Simulation summary

At the r2SCAN level, YCoGa3 [Pm-3m, cubic] shows a net magnetic moment of 0.07 μB per atom.

According to r2SCAN, Nb3Mn [Immm, orthorhombic] has a net magnetic moment of 0.00 μB per atom.

According to r2SCAN, UBC [Cmcm] has a net magnetic moment of 0.00 μB per atom.

At the r2SCAN+rVV10 level, K2UAsS5 [Cmc21] shows a net magnetic moment of 0.00 μB per atom.

According to r2SCAN+rVV10, Cs2MnZrSe4 [Fddd, orthorhombic] has a net magnetic moment of 0.00 μB per atom.

According to r2SCAN, ScZr2TiBi2 [I4mm, tetragonal] has a net magnetic moment of 0.00 μB per atom.

According to r2SCAN+rVV10, K2AgU3Se8 [Cm, monoclinic] has a net magnetic moment of 0.36 μB per atom.

At the r2SCAN+rVV10 level, CeCl2F4 [P2/m, monoclinic] shows a net magnetic moment of 0.00 μB per atom.